Calculated properties

When C12H8Cu2N4S3 [P2/c] is calculated with r²SCAN+rVV10 shifted to the HSE06 gap, the RI (long-wavelength limit) is 1.99, the ε_inf is 3.96, the n(589 nm) is 2.10, the optical anisotropy Δn in the long-wavelength limit is 0.396, the birefringence value (Δn) at λ = 589 nm is 0.455 and the energy at which direct absorption first reaches 1 per micrometre is 2.79 eV. We ran r²SCAN+rVV10 shifted to the HSE06 gap on NpBa3S6 [#167] and found that its RI (long-wavelength limit) is 2.51, its ε_inf is 6.31, its n(589 nm) is 2.81, its optical anisotropy Δn in the long-wavelength limit is 0.106, its birefringence value (Δn) at λ = 589 nm is 0.301 and its energy at which direct absorption first reaches 1 per micrometre is 1.60 eV. We ran r²SCAN+U shifted to the HSE06 gap on K3MnCO7P [#11] and found that its RI (long-wavelength limit) is 1.59, its ε_inf is 2.51, its n(589 nm) is 1.60, its optical anisotropy Δn in the long-wavelength limit is 0.068, its birefringence value (Δn) at λ = 589 nm is 0.071 and its Abbe coefficient is 65. We ran r²SCAN+U shifted to the HSE06 gap on CrLi4AsO6 [#5] and found that its RI (long-wavelength limit) is 1.87, its ε_inf is 3.50, its n(589 nm) is 1.90, its optical anisotropy Δn in the long-wavelength limit is 0.080, its birefringence value (Δn) at λ = 589 nm is 0.088 and its Abbe coefficient is 44. We ran r²SCAN shifted to the HSE06 gap on NaTbSi2O6 [P-1] and found that its RI (long-wavelength limit) is 1.59, its ε_inf is 2.52, its n(589 nm) is 1.60, its optical anisotropy Δn in the long-wavelength limit is 0.012, its birefringence value (Δn) at λ = 589 nm is 0.013 and its Abbe coefficient is 66. We ran r²SCAN shifted to the HSE06 gap on Ag2SiP2 [#122] and found that its RI (long-wavelength limit) is 3.46, its ε_inf is 12.0, its n(589 nm) is 4.22, its optical anisotropy Δn in the long-wavelength limit is 0.032, its birefringence value (Δn) at λ = 589 nm is 0.053 and its energy at which direct absorption first reaches 1 per micrometre is 2.01 eV. We ran r²SCAN shifted to the HSE06 gap on Ir3Ta2MgSb3 [#9] and found that its RI (long-wavelength limit) is 3.79, its ε_inf is 14.4, its n(589 nm) is 4.64, its optical anisotropy Δn in the long-wavelength limit is 0.029, its birefringence value (Δn) at λ = 589 nm is 0.107 and its energy at which direct absorption first reaches 1 per micrometre is 1.86 eV. We ran r²SCAN+rVV10 shifted to the HSE06 gap on Dy2NdK3Se6 [#12] and found that its RI (long-wavelength limit) is 2.29, its ε_inf is 5.22, its n(589 nm) is 2.43, its optical anisotropy Δn in the long-wavelength limit is 0.132, its birefringence value (Δn) at λ = 589 nm is 0.182 and its Abbe coefficient is 11. When Li5SbO4 [#11] is calculated with r²SCAN shifted to the HSE06 gap, the RI (long-wavelength limit) is 1.86, the ε_inf is 3.46, the n(589 nm) is 1.92, the optical anisotropy Δn in the long-wavelength limit is 0.092, the birefringence value (Δn) at λ = 589 nm is 0.112 and the Abbe coefficient is 21. When V2TlRb2F7 [#139] is calculated with r²SCAN+U shifted to the HSE06 gap, the RI (long-wavelength limit) is 1.63, the ε_inf is 2.64, the n(589 nm) is 1.65, the optical anisotropy Δn in the long-wavelength limit is 0.003, the birefringence value (Δn) at λ = 589 nm is 0.006 and the Abbe coefficient is 35. When AgYOS [#166] is calculated with r²SCAN shifted to the HSE06 gap, the RI (long-wavelength limit) is 2.38, the ε_inf is 5.65, the n(589 nm) is 2.52, the optical anisotropy Δn in the long-wavelength limit is 0.163, the birefringence value (Δn) at λ = 589 nm is 0.237 and the energy at which direct absorption first reaches 1 per micrometre is 2.35 eV. We ran r²SCAN+rVV10 shifted to the HSE06 gap on C8H13Br2NO4 [#4] and found that its RI (long-wavelength limit) is 1.67, its ε_inf is 2.80, its n(589 nm) is 1.70, its optical anisotropy Δn in the long-wavelength limit is 0.119, its birefringence value (Δn) at λ = 589 nm is 0.129 and its Abbe coefficient is 45. We ran r²SCAN shifted to the HSE06 gap on PbCd3C4O12 [#155] and found that its RI (long-wavelength limit) is 1.78, its ε_inf is 3.18, its n(589 nm) is 1.81, its optical anisotropy Δn in the long-wavelength limit is 0.186, its birefringence value (Δn) at λ = 589 nm is 0.200 and its Abbe coefficient is 41. We ran r²SCAN shifted to the HSE06 gap on LiCd2InS4 [I-42m] and found that its RI (long-wavelength limit) is 2.22, its ε_inf is 4.93, its n(589 nm) is 2.35, its optical anisotropy Δn in the long-wavelength limit is 0.005, its birefringence value (Δn) at λ = 589 nm is 0.006 and its energy at which direct absorption first reaches 1 per micrometre is 2.73 eV. We ran r²SCAN+rVV10 shifted to the HSE06 gap on Os2RaF12 [#2] and found that its RI (long-wavelength limit) is 1.67, its ε_inf is 2.79, its n(589 nm) is 1.69, its optical anisotropy Δn in the long-wavelength limit is 0.023, its birefringence value (Δn) at λ = 589 nm is 0.025 and its Abbe coefficient is 39. When CaBa3P2Cl2 [#8] is calculated with r²SCAN+rVV10 shifted to the HSE06 gap, the RI (long-wavelength limit) is 2.31, the ε_inf is 5.32, the n(589 nm) is 2.73, the optical anisotropy Δn in the long-wavelength limit is 0.027, the birefringence value (Δn) at λ = 589 nm is 0.133 and the energy at which direct absorption first reaches 1 per micrometre is 1.97 eV.